Calculated properties

According to DFT-HSE06, the vacancy-In pair (Va(O)–In(Hf)) in monoclinic hafnium oxide (space group #14) (at the O site with 3 Hf neighbors (average distance 2.08 Å), spin moment 0 μB in the +1 charge state and 1 μB in the 0 charge state) (remark: one charge is never the lowest (negative U); such values missed their lab check) has a relaxation energy (charge +1, from the geometry of charge 0) of 1.43 eV, a Huang Rhys factor (charge +1, from the geometry of charge 0) of 54, an effective phonon energy (charge +1, along the +1/0 configuration coordinate) of 22 meV, a relaxation energy (charge 0, from the geometry of charge +1) of 1.37 eV, a Huang Rhys factor (charge 0, from the geometry of charge +1) of 52 and an effective phonon energy (charge 0, along the +1/0 configuration coordinate) of 22 meV.

According to DLPNO-CCSD(T)/CBS//B3LYP-D4 plus ωB97M-V/SMD solvation, Si-N bond breaking by acid hydrolysis (H3O⁺ in water, Si3N4 cluster model Si(NH2)3-N(SiH3)2) (plus 3 explicit H2O, etchant conc. 1 M, proceeding associatively) (remark: this method missed its lab check) has a Gibbs energy of the reactant complex relative to the separated reactants (25 °C) of -18.2 kJ/mol, a Gibbs energy of the first transition state relative to the separated reactants (Si-O forms, 25 °C) of 0.5 kJ/mol, a Gibbs energy of the first intermediate relative to the separated reactants (adduct, 25 °C) of -16.8 kJ/mol, a Gibbs energy of the second transition state relative to the separated reactants (3 H transfers, 25 °C) of 14.3 kJ/mol, a Gibbs energy of the second intermediate relative to the separated reactants (adduct, 25 °C) of -75.1 kJ/mol and a Gibbs energy of the third transition state relative to the separated reactants (Si-O forms and 2 H transfers, 25 °C) of 1.3 kJ/mol.

According to harmonic transition-state theory on RPBE//rev-vdW-DF2, the reaction TiCl4* + H* → TiCl3* + HCl* on N/Ti-terminated TiN(100) (remark: the saddle is only one stage's, and another may be higher; freeing the products takes more than this barrier; DFT didn't follow the whole path; a reactant or product has no intact minimum) has a log10 of the forward rate constant in s⁻¹ (200 °C, per site at unit coverages) of -5.7, a log10 of the forward rate constant in s⁻¹ (300 °C, per site at unit coverages) of -2.3 and a log10 of the forward rate constant in s⁻¹ (400 °C, per site at unit coverages) of 0.2.

According to r²SCAN+rVV10, the reaction Si-O + H2O → Si-OH + H-O of one molecule with one Si-O bond in amorphous SiO_x network with stoichiometry x = 1.5 (represented by Si44O66) (at one 1.65 Å bond picked for a low transition state, with the attacked Si bonded to 3 O and 1 Si, and the leaving O to 2 Si at an angle of 121° to the bond, in the product) (remark: the glass is a bond-switching model) has a distance from the attacked Si to the leaving O of 3.58 Å, a distance from the attacked Si to the molecule's O of 1.64 Å, a distance from the molecule's O to the transferred H of 1.70 Å and a distance from the leaving O to the transferred H of 0.98 Å.

At the DD-PBE0 level, an interstitial O2 molecule in 4:1:1 amorphous In-Ga-Zn oxide (ratio In:Ga:Zn) (void-edge site that at charge 0 holds end-on triplet O2, distal O not bonded to a metal, proximal O 2.59 Å from In, EF at the conduction band bottom, measured against gas-phase O2) (remark: a learned potential made the glass; not checked against measurements, and a related check on crystals missed; without dispersion; one site in one model) shows a formation energy (charge 0) of 0.90 eV, a formation energy (charge -1) of -0.19 eV and a formation energy (charge -2) of -0.65 eV.

At the DFT-HSE06 level, a C dopant on an Al site (C(Al)) in YAG (YAG) (space group #230) (substitutional on Wyckoff letter d (multiplicity 24), surrounded by 4 oxygen atoms averaging 1.77 Å away) (remark: the host's gap may be too narrow; this method missed its lab check) shows a transition level above valence band (+1/-1) of 5.09 eV and a transition level below conduction band (+1/-1) of 1.20 eV.

At the RPBE ΔSCF on r²SCAN+rVV10 geometries level, a C atom (bonded to 3 H and Si; one of 2 alike) of intact adsorbed SiMe2(NMe2)2 on O(2×2)/Ru(0001) surface with hcp-site O at 1/4 ML coverage (surface coverage 0.99 nm⁻²) (remark: its lab check passed, but had no case like this; the hole is probably overscreened in this small cell; a charge-transfer final state, so the main line may lie higher) shows a core-level C 1s binding energy (from the Fermi level, calibrated to one measured line) of 284.95 eV.

According to rev-vdW-DF2, atomic Si adsorbed on Si-terminated tetragonal MoSi2(112) has a shortest bond from adsorbate Si to surface Si of 2.50 Å and a shortest bond from adsorbate Si to surface Mo of 2.93 Å.

At the rev-vdW-DF2//r²SCAN+rVV10 level, Hf(NO3)4 adsorbed on a full inhibitor layer of (dimethylamino)trimethylsilane (bound by SiMe3(NMe2) → SiC5H14N* + ½ H2; 2.0 per nm²) on clean (110) surface of tungsten (1.48 nm² periodic slab model) (remark: not checked against measurements; the adsorbed precursor is ionized, so this holds only at about one per cell) shows a molecular adsorption energy (negative if bound) of -1.06 eV.

At the detailed balance with unit sticking on r²SCAN+rVV10//rev-vdW-DF2 level, NbCl5* on Si-terminated NbSi2(10-12) (remark: the same calculation in rev-vdW-DF2 missed its lab check on binding energies) shows a log10 of the desorption rate constant in s⁻¹ (200 °C) of -9.0, a log10 of the desorption rate constant in s⁻¹ (300 °C) of -4.3 and a log10 of the desorption rate constant in s⁻¹ (400 °C) of -1.0.

At the r²SCAN-D4//ωB97X-D3(BJ) level, non-resonant production of the fragment ion pair P⁺ + SH⁻ by electron impact on gaseous P(SH) (remark: not checked against measurements; a ground state's spin is unsure) shows a thermochemical threshold energy at 0 K of 11.26 eV.

At the LAK on r²SCAN geometries level, an O atom (bonded to 2 Ga and 1 Zn at 1.84 to 2.06 Å) in amorphous mixed oxide of indium, gallium and zinc in the atomic proportions 1:2:1 (quenched sample no. 2, free of defects) (remark: such values missed their lab check; a learned potential made the glass) shows a quadrupole coupling C_Q of ¹⁷O of 4.15 MHz.

According to r²SCAN + Boltzmann transport with a constant mean free path, D024 ZrPt3 (space group #194) (geometry optimized at the r²SCAN level) (remark: not checked against measurements) has a transverse orbital magnetoresistance Δρ/ρ (averaged over three axes, with field times mean free path at 100 T nm) of 1.5 %, a transverse orbital magnetoresistance Δρ/ρ (averaged over three axes, with field times mean free path at 1000 T nm) of 62 %, a longitudinal orbital magnetoresistance Δρ/ρ (averaged over three axes, with field times mean free path at 100 T nm) of 0.32 % and a longitudinal orbital magnetoresistance Δρ/ρ (averaged over three axes, with field times mean free path at 1000 T nm) of 5.9 %.

According to PBEsol with a finer k-mesh on r²SCAN+rVV10 geometries, a shorted MIM capacitor with a wurtzite Al0.67Sc0.33N(0001) dielectric and Pt(111) electrodes (8 cation planes thick, ordered alloy with zigzag chains of the rarer cation, fcc Pt strained to fit the film, abrupt single-domain model, with 1/3 N removed and 1/3 O added for each outermost cation at its top interface, at the top electrode) (remark: the same calculation in r2SCAN+rVV10 missed its lab check; includes any change in the interface's bonding) has a change in the electron barrier on polarization switching (pointing away from the electrode minus toward it) of 0.51 eV.

According to DFT-r2SCAN, a Ga atom (bonded to 4 O; 3.26 Å from the defect) at interstitial H (charge -1; as a hydroxyl; nearest metals Ga at 2.4 Å, Zn at 2.4 Å, Ga at 2.7 Å, Ga at 2.8 Å and Ga at 2.8 Å) in non-crystalline Ga-Zn oxide of metal composition Ga:Zn = 1:1 (remark: not checked against measurements; a learned potential made the glass; metals trap two of the electrons, and in HSE06 such forms are almost never as stable as charge +1; includes a lasting rearrangement of the glass; without the cell's charged background, about 0.2 eV higher per unit of positive charge; with the core hole its sign may differ) has an initial-state Ga 1s binding-energy shift (relative to its element's mean in the defect-free film) of 0.09 eV and an initial-state Ga 1s binding-energy shift (relative to the same atom without the defect) of -0.03 eV.

According to HSE06 on r²SCAN geometries, an In atom (bonded to 5 O; 3.51 Å from the defect) at an O vacancy holding one H (charge -1; as H on metal; the missing O was bonded to 4 In; nearest metals In at 2.1 Å, In at 2.3 Å, In at 2.3 Å, In at 2.6 Å and Ga at 3.1 Å) in amorphous In-Ga oxide (In:Ga = 1:1) (remark: such values missed their lab check, which had only other elements; a learned potential made the glass; it may ionize in a larger cell; metals trap two of the electrons, and in HSE06 such forms are almost never as stable as charge +1) has a quadrupole coupling C_Q of ¹¹⁵In of -199 MHz.

According to ωB97X-D3(BJ), the reactant complex of the gas-phase oxidative addition Ru(cod)(CO)2 + NH3 → RuH(NH2)(cod)(CO)2 (singlet; cod: 1,5-cyclooctadiene) has an entropy at 298 K and 1 bar relative to the separated reactants of -155.6 J/(mol K) and a total Hirshfeld charge on the first reactant's atoms of -0.25 e.

According to RPBE//r²SCAN+rVV10, hydroxylated α-Al2O3(0001), with 15.3 bridging OH per nm², after replacing 15.3 OH per nm² by Cl (1.37 nm² cell) (remark: a rebuilt layer, which a real surface needn't reach) has a shift of the vacuum level from the unmodified surface (against the potential deep in the slab) of 2.47 eV.

At the ωB97M-V//ωB97X-D3(BJ) (ωB97X-V for some structures) level, a ligand-transfer intermediate in the gas-phase reaction MoOF4 + AlH3 → MoH(O)F3 + AlH2F (spin multiplicity 1, containing both the breaking and the forming bonds) (remark: not checked against measurements) shows an enthalpy at 298 K relative to the separated reactants of -133.5 kJ/mol.

According to transition-state theory on r²SCAN+rVV10, the reaction SiMe3Cl → C3H8ClSi* + H* (by C-H scission; SiMe3Cl = chlorotrimethylsilane) on clean (111) surface of copper (supercell area 0.88 nm², p_gas = 10 Pa) (remark: this method missed its lab check on sticking probabilities) has a Arrhenius activation energy of the reaction from the adsorbed state (250 °C) of 1.21 eV, a log10 of the prefactor of the reaction from the adsorbed state in s⁻¹ (250 °C) of 12.1, a log10 of the rate constant of the reaction from the adsorbed state in s⁻¹ (250 °C) of 0.5, a log10 of the reverse rate constant in s⁻¹ (250 °C) of 3.6 and a log10 of the reaction probability per collision (250 °C) of -10.5.

According to DFT-PBEsol, wurtzite ZnO with Mg on 33.3% of the cation sites (stress-free, one quasi-random Zn32Mg16O48 cell, single domain) (remark: not checked against measurements) has an elastic constant C11 of 197 GPa, an elastic constant C12 of 115 GPa, an elastic constant C13 of 102 GPa, an elastic constant C33 of 190 GPa and an elastic constant C44 of 40 GPa.

According to r²SCAN molecular dynamics, the recoil ejection of NH4 from the surface of rearranged form of amorphous Si3N4 with NH2 and NH, then modified (added HCl: 5.2 per nm²) (kick along the outward normal to the group NH4 as a whole, which has no covalent bonds to the surface and whose N lies 1.01 Å below the highest atom, 1.16 nm² cell at 0 K, one trajectory after a recoil of 5.975 eV) (remark: a learned potential made the glass) has a greatest force pulling the NH4 back of 1.14 eV/Å, a rise of the NH4 at the greatest force of 1.48 Å, an angle of its flight from the normal (as the NH4 comes clear) of 11 degrees, a kinetic energy of its lateral motion (as the NH4 comes clear) of 0.11 eV, a kinetic energy of its rotation and vibration (as the NH4 comes clear) of 0.05 eV and a kinetic energy of the slab (as the NH4 comes clear) of 0.11 eV.

At the LAK on r²SCAN geometries level, an O atom (bonded to 4 In; 3.02 Å from the defect) at interstitial H (charge -1; as H on metal; nearest metals In at 1.8 Å, Ga at 2.4 Å, In at 2.6 Å, In at 3.2 Å and Zn at 3.4 Å) in amorphous mixed oxide of indium, gallium and zinc in the atomic proportions 2:1:1 (remark: such values missed their lab check; a learned potential made the glass; usually not the lowest form at this charge; includes a lasting rearrangement of the glass) shows a quadrupole coupling C_Q of ¹⁷O of -1.04 MHz.

According to DFT-r2SCAN, the S-S pair (S(O)–S(O)) in α-quartz silica (space group #154) (q = 0) (remark: such values missed their lab check) has an initial-state O 1s binding-energy shift from the perfect crystal (one atom 2.5 Å from the defect's centre, the lower in value of 2 sorts there) of 0.07 eV, an initial-state O 1s binding-energy shift from the perfect crystal (one atom 2.5 Å from the defect's centre, the higher in value of 2 sorts there) of 0.15 eV, an initial-state O 1s binding-energy shift from the perfect crystal (one atom 2.6 Å from the defect's centre) of 0.07 eV, an initial-state O 1s binding-energy shift from the perfect crystal (one atom 3.2 Å from the defect's centre) of 0.04 eV, an initial-state O 1s binding-energy shift from the perfect crystal (one atom 3.3 Å from the defect's centre, the lower in value of 2 sorts there) of -0.08 eV and an initial-state O 1s binding-energy shift from the perfect crystal (one atom 3.3 Å from the defect's centre, the higher in value of 2 sorts there) of -0.02 eV.

According to r²SCAN ΔSCF on r²SCAN+rVV10 geometries, a Cl atom (bonded to 3 Rh of the surface; one of 4 alike) of reacted GeCl4 (split into Ge (on Rh) and 4 × Cl (on Rh)) on pristine rhodium (111) substrate (surface coverage 1.01 nm⁻²) (remark: not checked against measurements; other products may be lower) has a core-level Cl 2p3/2 binding-energy shift (relative to Cl bonded to Ge in gaseous GeCl4, after adding the adsorbate-free surface's work function) of -2.80 eV, an initial-state part of the Cl 2p3/2 shift (relative to Cl bonded to Ge in gaseous GeCl4, after adding the adsorbate-free surface's work function) of 0.49 eV and a final-state (screening) part of the Cl 2p3/2 shift (relative to Cl bonded to Ge in gaseous GeCl4, after adding the adsorbate-free surface's work function) of -3.29 eV.

At the r²SCAN-D4//ωB97X-D3(BJ) level, the gas-phase reaction e + OsO2Cl2 → OsO2Cl + Cl⁺ + 2e (remark: not checked against measurements) shows a thermochemical threshold energy at 0 K of 15.64 eV.

According to LAK on r²SCAN geometries, an H atom (neighbours Ga at 1.68 Å (which has 3 O), Zn at 2.01 Å (3 O); nearest O at 2.77 and 2.88 Å) at an O vacancy holding one H (charge +1; as H on metal; the missing O was bonded to 1 In, 1 Ga and 2 Zn; nearest metals Ga at 1.8 Å, Zn at 2.0 Å, Zn at 2.4 Å, In at 2.6 Å and Zn at 3.5 Å) in amorphous mixed oxide of indium, gallium and zinc in the atomic proportions 2:1:3 (remark: such values missed their lab check, which had only other elements; a learned potential made the glass) has a quadrupole coupling C_Q of ²H of 0.053 MHz and a field-gradient asymmetry η of 0.13.

At the LAK + Boltzmann transport with a constant mean free path level, Zr5Sb4 (space group P63/mcm) (r2SCAN structure) (remark: not checked against measurements) shows a transverse orbital magnetoresistance Δρ/ρ (averaged over three axes, with field times mean free path at 100 T nm) of 4.2 %, a transverse orbital magnetoresistance Δρ/ρ (averaged over three axes, with field times mean free path at 1000 T nm) of 68 %, a longitudinal orbital magnetoresistance Δρ/ρ (averaged over three axes, with field times mean free path at 100 T nm) of 2.2 % and a longitudinal orbital magnetoresistance Δρ/ρ (averaged over three axes, with field times mean free path at 1000 T nm) of 28 %.

At the r²SCAN+rVV10 level, polar orthorhombic (Pca21) Hf0.5Zr0.5O2 with Y on 6.25% of the cation sites and F on 3.12% of the anion sites (stress-free, one quasi-random Hf15Zr15Y2O62F2 cell, lowest unconstrained path found for polarization reversal in 32 formula units) (remark: not checked against measurements) shows a switching barrier of 47.6 meV per formula unit.

At the DFT-r2SCAN level, a Zn atom (bonded to 4 O; 3.00 Å from the defect) at interstitial H (charge +1; as a hydroxyl; nearest metals Zn at 2.3 Å, Zn at 2.4 Å, In at 2.6 Å, In at 2.6 Å and In at 2.8 Å) in amorphous mixed oxide of indium, gallium and zinc in the atomic proportions 3:1:2 (remark: not checked against measurements; a learned potential made the glass; without the cell's charged background, about 0.2 eV higher per unit of positive charge; with the core hole its sign may differ) shows an initial-state Zn 1s binding-energy shift (relative to its element's mean in the defect-free film) of 0.06 eV and an initial-state Zn 1s binding-energy shift (relative to the same atom without the defect) of -0.05 eV.

At the ωB97M-V//r²SCAN+rVV10 level, atomic N adsorbed on 4H-SiC(0001), with one H on each top Si atom (coverage 1.02 per nm²) (remark: not checked against measurements; at best metastable, as a reacted form is lower in r2SCAN+rVV10; a bond of the surface opens) shows an adsorption energy (negative if bound) of -1.72 eV and an adsorption energy (against half a free N2 molecule) of 3.29 eV.

At the r²SCAN+rVV10 level, a 3-atom Pt cluster on bare GaN(10-10) (lowest flat-lying form) shows a shortest Pt-Pt distance within the cluster of 2.59 Å, a shortest distance to a surface N atom of 2.04 Å, a net Bader charge on the cluster of -0.37 e, a net Hirshfeld spin moment on the cluster of 1.5 μB and an adhesion energy against the free cluster frozen in this shape (positive if bound) of 8.25 eV.